Computed values

Q: What does r²SCAN+rVV10 give for Cs3Sr2Br7 (No. 139)?
A: The enthalpy of formation is -2.22 eV per atom.

Task: estimate the r²SCAN+rVV10 result for Cs4Br3Cl (No. 65).
Answer: enthalpy of formation -2.09 eV per atom

Task: estimate the DFT (r2SCAN) result for NaAgGa2O4 (No. 82).
Answer: enthalpy of formation -1.69 eV per atom

Task: estimate the DFT (r2SCAN) result for Nb2IrSi2 (No. 127).
Answer: enthalpy of formation -0.72 eV per atom

Task: estimate the DFT (r2SCAN) result for IrGaSn3 (No. 12).
Answer: enthalpy of formation -0.13 eV per atom

Q: What does DFT (r2SCAN) give for Ni3VS4 (No. 215)?
A: The enthalpy of formation is -0.71 eV per atom.

Task: estimate the DFT (r2SCAN) result for La6PdIn2 (P-62m).
Answer: enthalpy of formation -0.50 eV per atom

Q: What does DFT (r2SCAN) give for Ca2Ga3Ge (Cm)?
A: The enthalpy of formation is -0.53 eV per atom.

Q: What does r²SCAN+rVV10 give for TlTaO3 (No. 163)?
A: The enthalpy of formation is -2.48 eV per atom.

Q: What does DFT (r2SCAN) give for LaMg3Co8 (No. 160)?
A: The enthalpy of formation is 0.06 eV per atom.

Q: What does DFT (r2SCAN) give for RbBe4(BO3)3 (Pnma)?
A: The enthalpy of formation is -2.77 eV per atom.

Q: What does DFT (r2SCAN) give for SrLaPt2Ge4 (No. 38)?
A: The enthalpy of formation is -0.90 eV per atom.

Q: What does DFT (r2SCAN) give for Pt2PdAl (No. 127)?
A: The enthalpy of formation is -0.69 eV per atom.

Task: estimate the DFT (r2SCAN) result for Ca6Ga5 (No. 71).
Answer: enthalpy of formation -0.43 eV per atom

Q: What does DFT (r2SCAN) give for ZrAuGaSn (No. 47)?
A: The enthalpy of formation is -0.43 eV per atom.

Task: estimate the DFT (r2SCAN) result for Ti4CAs2P (No. 164).
Answer: enthalpy of formation -1.07 eV per atom

Q: What does DFT (r2SCAN) give for Sr3MoN4 (No. 15)?
A: The enthalpy of formation is -1.12 eV per atom.

Q: What does r²SCAN+rVV10 give for Ba2ZnNpS5 (No. 36)?
A: The enthalpy of formation is -1.96 eV per atom.

Task: estimate the DFT (r2SCAN) result for ZnPt2O6 (No. 162).
Answer: enthalpy of formation -0.67 eV per atom

Task: estimate the DFT (r2SCAN) result for Fe4As3 (C2/m).
Answer: enthalpy of formation -0.03 eV per atom

Task: estimate the r²SCAN+rVV10 result for Ba2BiAs2 (No. 71).
Answer: enthalpy of formation -1.07 eV per atom

Q: What does DFT (r2SCAN) give for Sc2Mg3AgAu2 (No. 115)?
A: The enthalpy of formation is -0.50 eV per atom.

Task: estimate the DFT (r2SCAN) result for Sc2Ir12Si7 (No. 174).
Answer: enthalpy of formation -0.85 eV per atom

Task: estimate the DFT (r2SCAN) result for Sr2(CN2)Br2 (No. 12).
Answer: enthalpy of formation -1.63 eV per atom